First-principles data

CaGa2 in P63/mmc was studied in PBEsol, harmonic, where its lowest optical phonon at Γ (negative if imaginary) by PBEsol equals 110 cm⁻¹, its highest phonon at Γ without the LO shift by PBEsol equals 238 cm⁻¹, its lowest phonon among the waves that double the cell (negative if imaginary) by PBEsol equals 73 cm⁻¹, its most imaginary phonon (negative, or 0 if there is none) by PBEsol equals 0 cm⁻¹, its top of the phonon spectrum by PBEsol equals 242 cm⁻¹ and its mean phonon frequency by PBEsol equals 156 cm⁻¹.

Within PBEsol, harmonic, the rubidium gold selenide RbAu₃Se₂ in P3̄m1 (element: Rb) is found to have a lowest optical phonon at Γ (negative if imaginary) by PBEsol of 36 cm⁻¹, a highest phonon at Γ without the LO shift by PBEsol of 246 cm⁻¹, a lowest phonon among the waves that double the cell (negative if imaginary) by PBEsol of 21 cm⁻¹, a most imaginary phonon (negative, or 0 if there is none) by PBEsol of 0 cm⁻¹, a top of the phonon spectrum by PBEsol of 250 cm⁻¹ and a mean phonon frequency by PBEsol of 96 cm⁻¹.

the cesium cadmium antimonide CsCdSb in P6̄m2 (element: Cs) was studied in PBEsol, harmonic, where its lowest optical phonon at Γ (negative if imaginary) by PBEsol equals 48 cm⁻¹, its highest phonon at Γ without the LO shift by PBEsol equals 161 cm⁻¹, its lowest phonon among the waves that double the cell (negative if imaginary) by PBEsol equals 30 cm⁻¹, its most imaginary phonon (negative, or 0 if there is none) by PBEsol equals 0 cm⁻¹, its top of the phonon spectrum by PBEsol equals 170 cm⁻¹ and its mean phonon frequency by PBEsol equals 78 cm⁻¹.

ThCr2Si2-type Ir₂HoSi₂ was studied in PBEsol, harmonic, where its lowest optical phonon at Γ (negative if imaginary) by PBEsol equals 99 cm⁻¹, its highest phonon at Γ without the LO shift by PBEsol equals 509 cm⁻¹, its lowest phonon among the waves that double the cell (negative if imaginary) by PBEsol equals 74 cm⁻¹, its most imaginary phonon (negative, or 0 if there is none) by PBEsol equals 0 cm⁻¹, its top of the phonon spectrum by PBEsol equals 509 cm⁻¹ and its mean phonon frequency by PBEsol equals 222 cm⁻¹.

Within PBEsol, harmonic, the sodium barium antimonide NaBaSb in P6₃/mmc (element: Ba) is found to have a lowest optical phonon at Γ (negative if imaginary) by PBEsol of -24 cm⁻¹, a highest phonon at Γ without the LO shift by PBEsol of 206 cm⁻¹, a lowest phonon among the waves that double the cell (negative if imaginary) by PBEsol of -46 cm⁻¹, a most imaginary phonon (negative, or 0 if there is none) by PBEsol of -46 cm⁻¹ and a top of the phonon spectrum by PBEsol of 210 cm⁻¹.

Within PBEsol, harmonic, TmPt₄Hg intermetallic in F4̄3m is found to have a lowest optical phonon at Γ (negative if imaginary) by PBEsol of 8 cm⁻¹, a highest phonon at Γ without the LO shift by PBEsol of 258 cm⁻¹, a lowest phonon among the waves that double the cell (negative if imaginary) by PBEsol of -16 cm⁻¹, a most imaginary phonon (negative, or 0 if there is none) by PBEsol of -16 cm⁻¹ and a top of the phonon spectrum by PBEsol of 258 cm⁻¹.

Within PBEsol, harmonic, the nickel beryllium boride Ni₂₀Be₃B₆ in Fm3̄m (element: Be) is found to have a lowest optical phonon at Γ (negative if imaginary) by PBEsol of 127 cm⁻¹, a highest phonon at Γ without the LO shift by PBEsol of 607 cm⁻¹, a lowest phonon among the waves that double the cell (negative if imaginary) by PBEsol of 84 cm⁻¹, a most imaginary phonon (negative, or 0 if there is none) by PBEsol of 0 cm⁻¹, a top of the phonon spectrum by PBEsol of 609 cm⁻¹ and a mean phonon frequency by PBEsol of 297 cm⁻¹.

the cesium potassium cadmium phosphide CsK₂Cd₃P₃ in P6̄2m (element: K) was studied in PBEsol, harmonic, where its lowest optical phonon at Γ (negative if imaginary) by PBEsol equals 60 cm⁻¹, its highest phonon at Γ without the LO shift by PBEsol equals 334 cm⁻¹, its lowest phonon among the waves that double the cell (negative if imaginary) by PBEsol equals 24 cm⁻¹, its most imaginary phonon (negative, or 0 if there is none) by PBEsol equals 0 cm⁻¹, its top of the phonon spectrum by PBEsol equals 334 cm⁻¹ and its mean phonon frequency by PBEsol equals 132 cm⁻¹.